Compound & Space group & System & Functional & Remark & Result \\
\hline
Pb3CdSn3Te7 & P1 & neutral Te_{Pb} defect (site 2 of 3), 28-atom supercell, referenced to the pure elements & DFT (LDA) & doubtful: it includes the strain energy of another functional's geometry & defect formation energy 1.25 eV \\
Sr2CdAs2 & Cmc21 & (100) surface, 6.6 Å film & DFT-PBEsol & - & electron affinity χ 3.58 eV \\
CoAu5 & P4/mmm & (101) surface, 11.1 Å film & DFT-PBEsol & - & γ_surf 1.29 J/m^2 \\
ScIBr & P2_1/m & Se_{Br} defect, 1/8 substitution & r²SCAN+D3(BJ) & - & a-axis lattice constant 6.745 Å; b 3.900 Å; lattice parameter c 6.836 Å; average bond length at the dopant site (3 nearest neighbors) 2.609 Å; per-atom volume change ΔV/V_0 0.293 % \\
ordered PtSe1.5Te0.5 & C2/m & In_{Pt} defect (next to 5 Se and 1 Te), 1/12 substitution & r²SCAN+rVV10 & - & DOS within ~0.4 eV of E_F 0.197 states/eV per atom \\
4H-BaRuO3 & P63/mmc & Fe substituting for Ru, 1 in 8 & r²SCAN+rVV10 & doubtful: the cells may be in different spin or electronic states, so their differences needn't come from the stated change & DOS within ~0.4 eV of E_F 0.305 states/eV per atom \\
AlB2-type YB2 & P6/mmm & Pt substituting for Y, 1 in 18 & DFT (LDA) & - & DOS within ~0.4 eV of E_F 0.329 states/eV per atom \\
YHfIr2 & P4/mmm & Ti_{Hf} defect, 1/8 substitution & DFT-r2SCAN & - & DOS within ~0.4 eV of E_F 0.598 states/eV per atom \\